DFT results

[PET-OMat-S (machine-learned potential)] RbTcF6 (Fm-3m): volume per atom = 26 Å^3/atom
[r2SCAN] rhombohedral Al3VZr2 (R-3m), +1.2% uniaxial deformation along [0001]: volume per atom = 18 Å^3/atom
[PET-OMat-S (machine-learned potential)] tetragonal SnPd2Au (I-4m2): lowest optical phonon frequency at Γ (imaginary shown as negative) = 70.23 cm^-1
[PBEsol] tetragonal Sr3PbS4 (P4/mmm): Debye temperature from elastic constants = 292.4 K